Calculated properties

LAK run on cubic YGaBr6 (Fm-3m) (remark: doubtful) finished: hole effective mass (harmonic mean over directions) = 1.255 m_e
DFT (LDA) run on ScPt2Co (P4/mmm) finished: density of electronic states g(E) within roughly 0.2 eV on either side of the Fermi level = 1.002 states/eV per atom, mean Fermi speed = 2.674 10⁵ m/s, near-EF spin polarization = -53.63 %, largest on-site spin moment = 1.345 Bohr magnetons